First-principles data

compound  system  method  remark  result
bare non-crystalline InGaZnO4  Zn atom (bonded to 2 C, and to O and Zn of the surface) of intact adsorbed ZnMe2, coverage 0.86 per nm²  HSE06 ΔSCF on r2SCAN+rVV10 geometries  its lab check passed, but had no case like this; one small patch, and a learned potential made the glass; at best metastable, as a reacted form is lower  Zn 2p3/2 binding energy shift relative to the substrate peak 0.83 eV
ZnO(0001) (wurtzite, hydroxylated, 5.6 bridging OH/nm²)  Zn atom (in C2H5O3Zn; bonded to C, and to 2 O of the surface) of the adsorbed product of the step O-ZnEt* + O3 → O-Zn(CH2CH2-OOOH)* (earlier: ZnEt2 binds at O-H and loses Et as C2H6), coverage 0.92 per nm²  HSE06 ΔSCF on r2SCAN+rVV10 geometries  not checked against measurements; the slab has an unscreened polarization field; the product may have lower forms  core-level Zn 2p3/2 binding-energy shift (relative to Zn bonded to 2 C in gaseous ZnEt2) -3.49 eV